Computed values

crystal  space group  method  remark  result
magnesium aluminum selenide MgAl<sub>2</sub>Se<sub>4</sub>  R-3m  r2SCAN+rVV10  or more  hole mass in the heaviest direction 50 mₑ
BaSrNBr  R-3m  a calculation of effective masses (r2SCAN on HSE06's structure, without spin-orbit coupling)  or more  hole mass in the heaviest direction 50 mₑ
NbAgRb2Se4  Fddd, orthorhombic  r²SCAN  -  hole mass in the heaviest direction 4.78 mₑ; holes' distance to the next band at their edge 0.14 eV; holes' least distance to the next band, among the states near their edge 0.00 eV; distance from the holes' edge to the other spin's 0.00 eV
potassium tin oxide K<sub>2</sub>SnO<sub>3</sub>  Pnma  r²SCAN  or more  hole mass in the heaviest direction 50 mₑ
Ca<sub>3</sub>BN<sub>3</sub>  P4/mmm  r2SCAN+rVV10  or more  hole mass in the heaviest direction 50 mₑ
ordered CdSiAs<sub>0.5</sub>P<sub>1.5</sub>  C2  r²SCAN  -  hole mass in the heaviest direction 0.78 mₑ; holes' distance to the next band at their edge 0.27 eV; holes' least distance to the next band, among the states near their edge 0.22 eV; distance from the holes' edge to the other spin's 0.00 eV
IrSb2  P21/c  r²SCAN  -  hole mass in the heaviest direction 0.88 mₑ; holes' distance to the next band at their edge 0.85 eV; holes' least distance to the next band, among the states near their edge 0.47 eV; distance from the holes' edge to the other spin's 0.00 eV
strontium palladium oxide Sr<sub>2</sub>PdO<sub>3</sub>  Immm  r2SCAN+rVV10  or more  hole mass in the heaviest direction 50 mₑ
Ag<sub>2</sub>HgGeSeS<sub>3</sub>  Cm  r²SCAN  -  hole mass in the heaviest direction 2.97 mₑ; holes' distance to the next band at their edge 0.07 eV; holes' least distance to the next band, among the states near their edge 0.02 eV; distance from the holes' edge to the other spin's 0.00 eV
B20 RuGe  -  r²SCAN  -  hole mass in the heaviest direction 1.97 mₑ; holes' distance to the next band at their edge 0.36 eV; holes' least distance to the next band, among the states near their edge 0.14 eV; distance from the holes' edge to the other spin's 0.00 eV
strontium bismuth oxide SrBiO<sub>3</sub>  R3  r²SCAN  -  hole mass in the heaviest direction 32.37 mₑ; holes' distance to the next band at their edge 1.11 eV; holes' least distance to the next band, among the states near their edge 0.99 eV; distance from the holes' edge to the other spin's 0.00 eV
CuGa<sub>2</sub>AsTe<sub>2</sub>  I-4m2  r2SCAN+rVV10  -  hole mass in the heaviest direction 0.49 mₑ; holes' distance to the next band at their edge 0.00 eV; holes' least distance to the next band, among the states near their edge 0.00 eV; distance from the holes' edge to the other spin's 0.00 eV